First-principles data

At the PBEsol+D3(BJ) level, KCuSeO₆ (P312) (at 12 GPa) shows an average electron effective mass of 2.57 m₀.
According to GGA-PBE, ZrTi₃O₈ (Pm) (remark: doubtful) has an average electron effective mass of 1.82 m₀.
According to GGA-PBE, Ge₃SiO₈ (C2/m) has an average electron effective mass of 0.27 m₀.
At the PBE+D3(BJ) level, MoWSe₄ (P-3m1) (-1.2% uniaxial strain along [11-20]) (remark: doubtful) shows an average electron effective mass of 0.51 m₀.
As measured, unstrained SiC (6H, P63mc) has an electron mass of 0.69 m_e. At the GFN1-xTB (tight binding) level, 6H-silicon carbide (+1% uniaxial strain along [11-20], other dimensions held) (remark: doubtful) shows an average electron effective mass of 0.61 m₀.
At the vdW-DF-cx level, YGa₃N₄ (Pc) (on the lattice of InGa3N4) shows an average electron effective mass of 0.21 m₀.
At the revTPSS level, Si₃GeN₄SeO (P1) (+1.5% biaxial strain in the (100) plane, other dimensions held) shows an average electron effective mass of 0.41 m₀.
According to GGA-PBE, YLuSi₂O₇ (C2) (-0.8% uniaxial strain along [001]) has an average electron effective mass of 0.51 m₀.
According to PBE+D3(BJ), SbI₃Cl₈ (P-1) (+1% uniaxial strain along [100], other dimensions held) (remark: doubtful) has an average electron effective mass of 1.94 m₀.
At the GGA-PBE level, MgHfO₃ (magnesium hafnate) (R-3) (remark: doubtful) shows an average electron effective mass of 1.91 m₀.
At the LDA level, Al₂PAs (R3m) shows an average electron effective mass of 0.32 m₀.
At the GGA-PBE level, Be2Zn2S3Se (P3m1) shows an average electron effective mass of 0.24 m₀.
According to GGA-PBEsol, GaAlN2 (P3m1) (-1% uniaxial strain along [0001]) has an average electron effective mass of 0.24 m₀.
According to r2SCAN+rVV10, Hf₂Zr₂SnS₁₀ (P-3m1) (+1.5% biaxial strain in the (0001) plane) has an average electron effective mass of 0.66 m₀.
According to PBE+D3(BJ), In4Al2P5Sb (Pm) (remark: doubtful: the gap is so narrow that the bands may be inverted) has an average electron effective mass of 0.08 m₀.
At the GGA-PBEsol level, B₃BiAsSb (P3m1) shows an average electron effective mass of 0.29 m₀.